crystal & case & theory & remark & quadrupole interaction constant C_Q of the ⁷¹Ga nucleus [MHz] \\
\hline
amorphous InGaZnO$_{4}$ with a low mass density of 5.53 g cm⁻³ & Ga atom (bonded to 4 O; to 5 O without the defect; 2.28 Å from the defect) at an O vacancy (charge +2; the missing O was bonded to 2 Ga and 2 Zn; nearest metals Zn at 2.1 Å, Ga at 2.3 Å, Ga at 2.4 Å, Zn at 2.4 Å and Ga at 2.9 Å) & LAK on r2SCAN geometries & such values missed their lab check; a learned potential made the glass & 30.8 \\